First-principles data

- cubic trimolybdenum silicide [Pm-3n], exactly stoichiometric: RPBE + transition-state theory with r²SCAN vibrations (remark: the same calculation in r2SCAN missed its lab check on diffusion in compounds; a lower path may exist) diffusion activation energy Q of Mo for net transport, not tracer diffusion, at 300 °C 3.11 eV, log₁₀ of the Mo diffusivity for net mass transport (not the tracer diffusivity) in cm²/s at 100 °C -43.7, log₁₀ of the Mo diffusivity for net mass transport (not the tracer diffusivity) in cm²/s at 300 °C -29.0, log₁₀ of the Mo diffusivity for net mass transport (not the tracer diffusivity) in cm²/s at 400 °C -25.0
- rhombohedral Al<sub>5</sub>Mo [R-3c], 0.2 atomic percent excess molybdenum: r²SCAN + transition-state theory with r²SCAN vibrations (remark: this method missed its lab check on diffusion in compounds; a lower path may exist) E<sub>a</sub>(Mo, ⊥ c, 300 °C) for net transport, non-tracer 2.19 eV, log10 of the mass-transport (not tracer) diffusion coefficient of Mo in cm²/s at 100 °C in the basal plane -33.4, log10 of the mass-transport (not tracer) diffusion coefficient of Mo in cm²/s at 300 °C in the basal plane -23.0, log10 of the mass-transport (not tracer) diffusion coefficient of Mo in cm²/s at 400 °C in the basal plane -20.2, D<sub>0</sub> of Mo for net transport (not tracer), ⟂ c 0.0002 cm²/s, basal-plane activation volume ΔV* of the net-transport diffusion coefficient of Mo (not the tracer coefficient) 0.78 atomic volumes
- monoclinic Al<sub>8</sub>Mo<sub>3</sub> [C2/m], Al-rich by 0.2 at.%, β = 101°: r²SCAN + transition-state theory with r²SCAN vibrations (remark: this method missed its lab check on diffusion in compounds; a lower path may exist; uses lower magnetic states in which it wasn't relaxed) -d ln D/d(1/k<sub>BT</sub>) at 300 °C, D being the net-transport (not tracer) diffusivity of Mo along b 4.12 eV, log10 of the mass-transport (non-tracer) diffusion coefficient of Mo along the b axis in cm²/s at 100 °C -57.9, log10 of the mass-transport (non-tracer) diffusion coefficient of Mo along the b axis in cm²/s at 300 °C -38.5, log10 of the mass-transport (non-tracer) diffusion coefficient of Mo along the b axis in cm²/s at 400 °C -33.1, frequency factor D<sub>0</sub> of the molybdenum net-transport diffusivity (not the tracer value), b-axis direction 0.006 cm²/s, V<sub>a</sub> of D_Mo parallel to the b-axis (net-transport diffusivity, not tracer) 0.76 atomic volumes
- Mo3Al [Pm-3n], stoichiometric crystal: r²SCAN + transition-state theory with r²SCAN vibrations (remark: this method missed its lab check on diffusion in compounds; a lower path may exist) diffusion activation energy Q of Mo for net transport, not tracer diffusion, at 300 °C 4.78 eV, log₁₀ of the Mo diffusivity for net mass transport (not the tracer diffusivity) in cm²/s at 100 °C -65.4, log₁₀ of the Mo diffusivity for net mass transport (not the tracer diffusivity) in cm²/s at 300 °C -42.9, log₁₀ of the Mo diffusivity for net mass transport (not the tracer diffusivity) in cm²/s at 400 °C -36.6, pre-exponential term D<sub>0</sub> of Mo diffusion (net transport, not tracer) 0.2 cm²/s, activation volume describing the pressure dependence of the net-transport, non-tracer diffusivity of Mo 0.69 atomic volumes